First-principles data

Crystal & Space group & Method & Result \\
\hline
Sr2CaMg5 & I4/mmm & DFT (r2SCAN) & electric field gradient (EFG) V$_{zz}$ at strontium nuclei -2.52 ×10²¹ V/m²; EFG asymmetry parameter η at the Sr site 0.00; size of the Sr NMR quadrupolar coupling C$_{Q}$ 18.6 MHz; highest-frequency Sr NQR line 3.10 MHz; electric field gradient (EFG) V$_{zz}$ at calcium nuclei -0.20 ×10²¹ V/m²; EFG asymmetry parameter η at the Ca site 0.00 \\
C$_{13}$H$_{13}$ClCuN$_{2}$O$_{3}$ & P$\bar{1}$, no. 2 & r²SCAN+rVV10 & electric field gradient (EFG) V$_{zz}$ at copper nuclei -10.1 ×10²¹ V/m²; EFG asymmetry parameter η at the Cu site 0.28; size of the Cu NMR quadrupolar coupling C$_{Q}$ 53.8 MHz; highest-frequency Cu NQR line 27.2 MHz; electric field gradient (EFG) V$_{zz}$ at chlorine nuclei 10.2 ×10²¹ V/m²; EFG asymmetry parameter η at the Cl site 0.61 \\
TiRhGa intermetallic & P6$_{3}$/mmc, no. 194 & DFT (r2SCAN) & electric field gradient (EFG) V$_{zz}$ at gallium nuclei 5.80 ×10²¹ V/m²; EFG asymmetry parameter η at the Ga site 0.01; size of the Ga NMR quadrupolar coupling C$_{Q}$ 24.0 MHz; highest-frequency Ga NQR line 12.0 MHz \\
tin tantalum selenide (SnTa$_{4}$Se$_{8}$) & P6$_{3}$/mmc, no. 194 & DFT (r2SCAN) & electric field gradient (EFG) V$_{zz}$ at tin nuclei -0.64 ×10²¹ V/m²; EFG asymmetry parameter η at the Sn site 0.00 \\
YHf$_{3}$Fe$_{8}$ intermetallic & R3m, no. 160 & DFT (r2SCAN) & electric field gradient (EFG) V$_{zz}$ at yttrium nuclei -0.20 ×10²¹ V/m²; EFG asymmetry parameter η at the Y site 0.00 \\
CsAt2 & I4/mmm & r²SCAN+rVV10 & electric field gradient (EFG) V$_{zz}$ at cesium nuclei 1.89 ×10²¹ V/m²; EFG asymmetry parameter η at the Cs site 0.01; size of the Cs NMR quadrupolar coupling C$_{Q}$ 0.156 MHz; highest-frequency Cs NQR line 0.034 MHz \\
Cs$_{3}$KAu$_{3}$ intermetallic & C2/m, no. 12 & DFT (r2SCAN) & electric field gradient (EFG) V$_{zz}$ at potassium nuclei 1.35 ×10²¹ V/m²; EFG asymmetry parameter η at the K site 0.30; size of the K NMR quadrupolar coupling C$_{Q}$ 1.98 MHz; highest-frequency K NQR line 1.00 MHz \\
indium zirconium selenide (InZrSe$_{2}$) & C2/m, no. 12 & r²SCAN+rVV10 & electric field gradient (EFG) V$_{zz}$ at indium nuclei 9.12 ×10²¹ V/m²; EFG asymmetry parameter η at the In site 0.90; size of the In NMR quadrupolar coupling C$_{Q}$ 170 MHz; highest-frequency In NQR line 26.4 MHz; electric field gradient (EFG) V$_{zz}$ at zirconium nuclei -3.22 ×10²¹ V/m²; EFG asymmetry parameter η at the Zr site 0.47 \\